Compound; Case; Theory; Average Zr-O bond length to the surface before the kick [Å]; Average Zr-F bond length to the surface before the kick [Å]; Interatomic distance in the F–Zr bond to the surface before momentum transfer [Å]; Zr-F bond distance internal to the group, pre-kick [Å]; Σq_Bader of the group before the kick [e]; pre-recoil Bader charge QB of the Zr that receives the kick [e]
ZrO2(-111) (monoclinic, fluorinated, 18.0 F/nm²); recoil ejection of ZrF from the surface, outward-normal kick to the whole ZrF group incl. shared ligands, 3 Zr-O, 3 Zr-F and 1 F-Zr bonds to the surface, Zr 2.30 Å below the highest atom, 1.33 nm² cell, 0 K; DFT-r2SCAN; 2.07; 2.20; 2.35; 2.02; 1.99; 2.71